Computed values

Crystal, Space group, Theory, Splitting of the top two valence bands [eV]
Cu1 S1 Te1 Y1, P21/c, DFT (r2SCAN), 0.05
BiMgO2F, P4mm, DFT (r2SCAN), 0.01
K2PtCl6-type Rb2TeCl6, -, r²SCAN+rVV10, 1.00
Br1 Cu2 I1, I-42d, r²SCAN+rVV10, 0.00